Computed values

When HgSnBi2 [I-42d] is calculated with r²SCAN+rVV10, the formation enthalpy is 0.14 eV/atom.

We ran DFT (r2SCAN) on PdAg3 [I4/mmm] and found that its volume per atom is 16.6 Å3/atom.

We ran r²SCAN+U on NaFeAs2O7 [C2] and found that its magnetic moment is 0.00 μ_B/atom.

When Cd4SeS3 [Pmn21] is calculated with a fit to the RPA's screening (on r²SCAN's bands), the screening wave vector is 1.21 Å⁻¹.

We ran r²SCAN+rVV10 on Li5Cu2Ge2 [P-3m1] and found that its density is 4.17 g/cm^3, its formation energy with respect to competing phases is 1 meV per atom, its energy of cohesion is 3.03 eV/atom and its Fermi-level density of states is 0.14 per eV per atom.

When HfTi5C6 [C2/m] is calculated with DFT (r2SCAN), the magnetic moment is 0.00 μ_B/atom.

We ran r²SCAN+rVV10 on the (101) surface of CuIn3Se5 [P1] and found that its surface formation energy is 0.51 J/m².

We ran r²SCANh on LuCuTe2 [P3m1] and found that its volume per atom is 27.5 Å3/atom.

We ran DFT (r2SCAN) on Ca2Mg(PO4)2 [P2_1/c] and found that its magnetic moment is 0.00 μ_B/atom.

When Ti6ON2 [P-31m] is calculated with r²SCAN+rVV10, the volume per atom is 12.2 Å3/atom.

We ran hybrid DFT (HSE06) on BaGa2Sb2 [Pnma] and found that its calculated bandgap is 0.43 eV. Measurements on it find a band gap of 0.35 eV (orthorhombic, approximate).

When LaPdIn [P-62m] is calculated with DFT (r2SCAN), the formation enthalpy is -0.89 eV/atom.